DFT results

Within DFT (PBE), Pb2HfTiO6 (lead hafnium titanium oxide) [No. 99] is found to have a lattice parameter a of 4.029 Å, a c-axis length of 8.513 Å, a ρ_calc of 8.853 g/cc, an average nearest-neighbour interatomic distance of 2.078 Å, a minimum first-shell distance around O of 1.788 Å and a maximum distance from O to its first-shell neighbors of 2.059 Å.